According to DFT-r2SCAN, Sn_In-F complex near the a-HfO₂/a-In₂O₃ interface (0.3 Å into the amorphous In2O3 from interface 1) (remark: one site in one model; the glass itself may hold the carrier; includes a wider rearrangement of the stack; involves a charge at which the stack's own anions bond to each other; its depth differs with its charge; the same calculation in HSE06 missed its lab check) has an E(+2/0) − E_V, with E_V of amorphous In₂O₃ of 0.34 eV.